Computed values

| crystal | symmetry | method | remark | maximum zone-center phonon frequency (no LO-TO splitting) [1/cm] |
|---|---|---|---|---|
| InGaSeTe | P3m1 | LDA | without LO-TO splitting | 258 |
| Li2 Nb1 O6 Ta1 | Amm2 | MACE-MPA-0 (machine-learned potential) | without LO-TO splitting | 821 |
| TaWMoSi6 | Fmm2 | PET-MAD-S 1.6 (machine-learned potential) | without LO-TO splitting | 412 |
| In2 Se1 Te1 | Pmn2₁ | MACE-MPA-0+D3(BJ) (machine-learned potential) | without LO-TO splitting | 206 |
| As2 In5 P3 | I4̄m2 | SevenNet-0 (machine-learned potential) | without LO-TO splitting | 301 |
| Mo2Re | Fmmm | PET-OMat-S (machine-learned potential) | without LO-TO splitting | 227 |
| O4 Ti1 W1 | I4̄m2 | LDA | without LO-TO splitting | 682 |
| Hf1 S4 Ti1 | Pc | PBE | without LO-TO splitting | 379 |
| Ge1 Si1 W1 | I4mm | MACE-MPA-0 (machine-learned potential) | without LO-TO splitting | 302 |
| SrCdAlSi2 | P3m1 | PET-OMat-S (machine-learned potential) | without LO-TO splitting | 300 |
| Co2 Si2 Ti1 V1 | Pmn2₁ | MACE-MPA-0 (machine-learned potential) | without LO-TO splitting | 423 |
| Co1 Cu1 | P6₃/mmc | SevenNet-0 (machine-learned potential) | without LO-TO splitting | 250 |
| Ga2AlPAs2 | P3m1 | PET-OMAD-S (machine-learned potential) | without LO-TO splitting | 407 |
| Cd1 Hg1 S1 Te1 | P3m1 | Stillinger-Weber (force field) | without LO-TO splitting | 347 |
| Al5 As3 P2 | I4̄m2 | PBEsol | without LO-TO splitting | 440 |
| SnPtS2Se2 | C2/m | PBE+D3(BJ) | without LO-TO splitting | 316 |